First-principles data

crystal; symmetry; case; functional; remark; result
Al(CH3CH(CH2)CH3)(EtCp) adsorbed on Al-terminated Ni2Al3(10-11); -; -; rev-vdW-DF2; an adsorbate's ring lies on the surface, and has nearly left its metal; "nearest-neighbour distance from adsorbate Al to surface Al 2.58 angstrom; closest C(ads)–Al(surf) contact 2.04 angstrom; max. Al-C bond length (adsorbate) 2.12 angstrom; length of the longest C-C bond within the adsorbed species 1.56 angstrom"
the aqueous cleavage of the W-O bond of WO2(OH)-OWO2OH (a cluster model of WO3) by HF2⁻; -; 1 further explicit water, etchant at 1 mol/L, a path on which the metal first binds the new group; LC-ωPBE-D3(BJ)/SMD//B3LYP-D4; "this method missed its lab check; the metal has fewer neighbors than in many solids, so may react far more easily than its film; the metal may hold too few waters; with so few waters the barrier may be far off; ωB97M-V's barriers on metals are below measured ones; forms with a further bridge, which can be much lower, were left out"; "maximum Gibbs energy rise from the reactants or any minimum to a later transition state at 25 °C 34.0 kJ/mol; per-bond log10 TST rate (rate in s⁻¹) for 1 M etchant at T = 25 °C 6.8"
solid Sr(C13H23)2(thf) (C13H23 has SMILES C=C(C=C([CH2-])C(C)(C)C)C(C)(C)C); -; molecular solid, space group: P1̄, formula units per primitive cell: 4; rev-vdW-DF2; -; volumetric mass density 1.165 g/cc
Ta(110) clean surface; -; "reaction SiH2Cl* → SiH2* + Cl* (further dissociation; following SiH2Cl2 → SiH2Cl* + Cl*; the grafted Si is bonded to three Ta of the surface), periodic surface cell, 1.23 nm²"; rev-vdW-DF2//r2SCAN+rVV10; not checked against measurements; ΔE‡_rev 1.56 eV
Hf at the coincidence interface of Cu(111) with Ta-terminated trigonal Ta2N(0001); -; most stable site, one solute atom per 0.72 nm², matched at 13:9 surface cells, rotated by 13.9°, Ta2N strained by -1.2% and -1.2%; DFT-r2SCAN; an idealized interface, with no sites tried inside the Ta2N; "d_min(Hf-Cu) at the Hf solute 2.61 angstrom; q_Bader of the Hf solute 1.56 e; local magnetic moment of the Hf solute from Hirshfeld analysis 0.00 μ_B; Hf solute Voronoi volume 13.0 Å3"
cubic Y₂O₃; Ia3̄; Ge–Ge defect pair (Ge_Y–Ge_Y), charge -1, spin 1/2, on the Y site with 6 O at a mean 2.28 Å and the Y site with 6 O at a mean 2.28 Å, about C1 symmetry, nucleus: Y with 6 O at 2.22 to 2.32 Å, 3.83 Å from the atom with the most spin; PBEsol on HSE06 geometries; this charge is never the stable one; Voronoi spin population of the atom 0.008 electrons
amorphous In-Ga-O with In:Ga = 2:1; -; "Ga atom (neighbours O at 1.95, 1.98, 1.99, 1.99 and 2.01 Å; H at 1.75 Å; nearest metal In at 2.97 Å; 1.75 Å from the defect) at an O vacancy holding one H (charge -1; as H on metal; the missing O was bonded to 2 In and 1 Ga; nearest metals Ga at 1.5 Å, In at 2.0 Å, In at 2.6 Å, In at 3.2 Å and Ga at 3.2 Å)"; DFT-r2SCAN; "not checked against measurements; a learned potential made the glass; it may ionize in a larger cell; metals trap two of the electrons, and in HSE06 such forms are almost never as stable as charge +1; without the cell's charged background, about 0.2 eV higher per unit of positive charge; with the core hole its sign may differ"; "initial-state Ga 1s binding energy relative to the average for gallium in the defect-free film -0.19 eV; Ga 1s binding energy shift without final-state effects, relative to the same atom in the absence of the defect -0.13 eV"
aqueous [Pt(C₂HO₄)(H₂O)₃]⁺ ion; -; "square planar, singlet, ligand bound by 1 carboxyl O, protonated at carboxyl O; ligand, in any protonation state: oxalate"; ωB97M-V/SMD//B3LYP-D4 with no outer waters; -; "Wiberg bond index between Pt and the carboxyl O of the ligand 0.43; WBI_min(Pt–OH2) 0.34; max Wiberg BO for Pt–aqua bonds 0.40"
MgZnO2 (Pmc21) with Nb on 6.25% of the Mg sites (1.3×10²¹ cm⁻³); -; ordered alloy, periodic array of neutral dopants, at the undoped r2SCAN lattice, no spin-orbit coupling; LAK on r2SCAN geometries; "not checked against measurements; one dopant per cell can't show mixed charge states"; no. of mobile electrons per dopant atom 1
B₂H₆ on 1 ML Cl-capped Si(111) (one Cl atop each top Si); -; coverage 0.87 × 10¹⁴ cm⁻², molecular state; HSE06-D3//r2SCAN+rVV10; not checked against measurements; binding energy to the surface (negative if bound) -0.21 eV
AlN(0001) with three NH₂ and one NH₃ per four outermost Al atoms, one on each; -; Al atom (bonded to 3 C, and to N of the surface) of intact adsorbed AlEt3, 1.00 nm⁻² coverage; HSE06 ΔSCF on r2SCAN+rVV10 geometries; "its lab check passed, but had no case like this; the slab has an unscreened polarization field; the slab's own field lowers the top's lines by roughly 0.55 eV against the substrate's; its calibration, in a metal, may not carry over"; Al 2p3/2 binding energy (referenced to the vacuum level of the adsorbate-free surface, calibrated to one measured line) 76.06 eV
MoCl₅ adsorbed on bare rutile-phase TiO₂(110); -; coverage 0.87 × 10¹⁴ cm⁻², molecular state; rev-vdW-DF2//r2SCAN+rVV10; "not checked against measurements; depends on the slab's thickness; at best metastable, as a reacted form is lower in r2SCAN+rVV10"; binding energy to the surface (negative if bound) -0.83 eV
hydrogenated amorphous silicon carbide (SiC:H) with 42% H (modelled as Si40C44H60); -; reaction Si-CH3 + H2S → Si-SH + CH4 of one molecule with one Si-CH3 bond, at one 1.89 Å bond picked as typical, with the attacked Si bonded to 4 C, and the leaving C to 3 H and 1 Si at angles of 111°, 111° and 112° to the bond, in the product; r2SCAN+rVV10; the glass is a bond-switching model; "Bader charge on Si at the site of attack 2.67 e; Bader effective charge of the S atom originating from the molecule -0.63 e"
gaseous CoCp(CO)(NH3); -; name: ammine(carbonyl)(cyclopentadienyl)cobalt; binary-encounter-Bethe (BEB) theory on Hartree-Fock orbitals with an ωB97M-V threshold; "not checked against measurements; a ground state's spin is unsure"; "total electron-impact ionization cross section at 8 eV 0.516 Å²; total electron-impact ionization cross section at 10 eV 1.46 Å²; total electron-impact ionization cross section at 12 eV 2.46 Å²; total electron-impact ionization cross section at 15 eV 3.96 Å²"
oxidation of the Si–H bond in the silicon cluster model Si(SiH₃)₂(OH)–H by ClO⁻ in aqueous solution; -; stepwise oxidative pathway, 1 M etchant, 3 added explicit waters; PBE0-D3(BJ)/SMD//B3LYP-D4; "this method missed its lab check; the change with temperature is unreliable; only the oxidant's O transfer was searched, and its Cl transfer may be much faster"; per-bond log10 TST rate (rate in s⁻¹) for 1 M etchant at T = 80 °C 3.1
zinc-blende InP; F-43m; Pd on In's site, net spin 3 μB at charge 0 and 2 μB at charge -1; HISS; the spin is unsure; "ΔQ (0/-1) 2.62 amu^½ Å; largest shift in atomic position between the relaxed 0 and -1 charge states 0.12 angstrom"
Ge(111) surface with each topmost Ge atom bonded to one H atom; -; etch step (*Ge)SiI3 + HCl(g) → *GeH + SiI3Cl(g) (HCl breaking the last Si-Ge back bond), supercell cross-section 1.25 nm²; r2SCAN+rVV10; not checked against measurements; "ΔE_ads prior to reaction (< 0 when bound) -0.23 eV; ΔE (separated reactants → separated products) -0.21 eV; reaction energy from separated reactants to adsorbed products -0.57 eV; E_des of the gaseous product 0.36 eV"
zinc-blende ZnS(110) with one H₂S per top-layer Zn, one third dissociated to SH + H; -; "C atom (in C5H16NSi, which has no bond to the surface; bonded to 3 H and Si; one of 3 alike) of reacted SiMe3(NMe2) (turned into C5H16NSi (with H from the slab, with no bond to the surface)), 0.82 nm⁻² coverage"; PBEsol ΔSCF on r2SCAN+rVV10 geometries; "its lab check passed, but had no case like this; the surface is metastable, as it has a lower form; other products may be lower"; C 1s binding energy (referenced to the vacuum level of the adsorbate-free surface, calibrated to one measured line) 290.44 eV
am-In₂O₃; -; "In atom (bonded to 6 O; 2.81 Å from the defect) at an O vacancy holding two H (charge +2; as one H on metal and a hydroxyl; the missing O was bonded to 4 In; nearest metals In at 2.0 Å, In at 2.3 Å, In at 2.4 Å, In at 2.9 Å and In at 4.0 Å)"; DFT-r2SCAN; "such values missed their lab check, which had only other elements; a learned potential made the glass"; "¹¹⁵In quadrupolar coupling constant C_Q -114 MHz; ηQ 0.56"
amorphous oxide with a metal composition of In:Ga:Zn = 1:4:1; -; "O atom (bonded to 3 Ga; 3.87 Å from the defect) at interstitial H (charge -1; as a hydroxyl; nearest metals Ga at 2.3 Å, Ga at 2.5 Å, Ga at 2.5 Å, Ga at 2.6 Å and Ga at 2.7 Å)"; HSE06 on r2SCAN geometries; "such values missed their lab check; a learned potential made the glass; it may ionize in a larger cell; metals trap two of the electrons, and in HSE06 such forms are almost never as stable as charge +1"; ¹⁷O QCC (C_Q) 5.54 MHz
[TeO₂(C₂H₃O₂)(OH)₃]²⁻ in aqueous solution; -; "octahedral, singlet, ligand bound by 1 carboxyl O; ligand, in any protonation state: acetate"; B3LYP-D4/C-PCM with no outer waters; -; highest ν_harm 3754 cm-1
GaP(110) at zero adsorbate coverage; -; "etch step *GaCl + HCl(g) → *GaCl-Cl + H (on 1 P), where Cl is shared with Ga (HCl splitting its H-Cl bond; once the site has reacted with 1 HCl), 1.25 nm^2 surface supercell"; rev-vdW-DF2//r2SCAN+rVV10; not checked against measurements; "ΔE_ads before reaction (negative if bound) -0.67 eV; reaction energy with the separated reactants as the zero of energy -0.53 eV"
amorphous In-Ga-O with In:Ga = 1:1; -; "In atom (neighbours O at 2.07, 2.10, 2.14, 2.25 and 2.31 Å; nearest metal Ga at 3.28 Å; 3.21 Å from the defect) at an O vacancy (charge +2; the missing O was bonded to 3 In; nearest metals In at 2.7 Å, In at 2.7 Å, Ga at 2.8 Å, In at 2.9 Å and In at 3.2 Å)"; DFT-r2SCAN; "such values missed their lab check, which had only other elements; a learned potential made the glass"; "¹¹⁵In quadrupolar coupling constant C_Q 162 MHz; ηQ 0.18"
solid Zr2(C6H15NSi)2(NMe2)4 (C6H15NSi has SMILES CC[Si]([N-2])(CC)CC); -; hypothetical molecular crystal built by substitution into the Ti analogue's structure, P21/c, 2 f.u. per primitive cell; r2SCAN-D4//rev-vdW-DF2; "the same calculation in rev-vdW-DF2 missed its lab check on differences between like compounds; melting and decomposition are ignored; this method overstates metal-organics' vapor pressures, on average over tenfold"; "log10 of the 25 °C saturation vapor pressure in Pa -3.5; log10 of the 150 °C saturation vapor pressure in Pa 2.9; log10 of the 200 °C saturation vapor pressure in Pa 4.5; log10 of the 250 °C saturation vapor pressure in Pa 5.8; subl. temp. (VP = 1 mmHg) 402 K"